Formula	Space group	System	Theory	Remark	Result
trigonal NbLiO3	-	Nb-site vanadium	HSE06	this charge state isn't settled	nearest-neighbor V-O distance (charge state -4) 2.07 Å; off-centre displacement of the V atom at charge -4 0.17 Å
tetragonal PbTiO3	P4mm	vanadium (V, which isn't a vacancy) on Pb's site	r²SCAN	this charge state isn't settled	nearest-neighbor V-O distance (charge state -1) 1.98 Å; off-centre displacement of the V atom at charge -1 1.49 Å
ordered PbZr0.5Ti0.5O3	#160	Ti-site vanadium	HSE06	this charge state isn't settled	nearest-neighbor V-O distance (charge state +1) 1.72 Å; off-centre displacement of the V atom at charge +1 0.05 Å; nearest-neighbor V-O distance (charge state 0) 1.70 Å; off-centre displacement of the V atom at charge 0 0.08 Å; nearest-neighbor V-O distance (charge state -1) 2.00 Å; off-centre displacement of the V atom at charge -1 0.09 Å